crystal	symmetry	method	result
La<sub>2</sub>Mn<sub>3</sub>O<sub>9</sub>	C2/m, No. 12	DFT-r2SCAN	D<sub>calc</sub> 6.05 g/cm3; energy relative to the most stable decomposition products 62 meV/atom; cohesive energy E<sub>c</sub> 5.71 eV/atom
Ba<sub>4</sub>Mn<sub>4</sub>MoO<sub>3</sub>(PO<sub>4</sub>)(P<sub>2</sub>O<sub>7</sub>)<sub>3</sub>	P1, No. 1	r²SCAN+U	energy relative to the most stable decomposition products 27 meV/atom
Cd<sub>2</sub>GeTeSe<sub>3</sub>	P1, No. 1	DFT-HSE06	calculated direct band gap 1.52 eV; calculated SOC-corrected band gap 1.42 eV
MgZnSiO4	R-3	DFT-HSE06	calculated direct band gap 5.44 eV